Cu2HgSnTe4 (I-42m) / HSE06 / calculated smallest direct gap 0.361 eV
cubic BaSrAuSb (F-43m) / PBEsol / volume 31.4 Å³/atom
rhombohedral SnHfO3 (R-3c) / RS-DDH / calculated band gap 2.98 eV
trigonal TeAsF (P3m1) / rVV10 (remark: doubtful: it relaxed to a cell whose proportions differ from the given one's by over 8%) / hole mass (harmonic mean over directions) 0.348 m_e / shear modulus (Hill average) 19.91 GPa / Young's modulus (Hill average) 52.14 GPa / elastic constant C11 102.7 GPa / elastic constant C12 38.21 GPa
Cd2SnPbPAs3 (P1) / PET-OMAD-S (machine-learned potential) / energy of formation 0.01 eV/atom
orthorhombic B2S3 (Cmc21), uniaxial strain ∥ [100]: -0.5% / r²SCAN / static permittivity 7.9
monoclinic TlAuI2 (C2/m) / PBEsol / lowest optical phonon at the zone centre (negative if imaginary) 27.56 cm⁻¹ / mean electronic relative permittivity 6.548 / long-wavelength refractive index (mean over directions) 2.559
NbTi3C2Si2 (Pmm2) / r²SCAN / volume 13.8 Å³/atom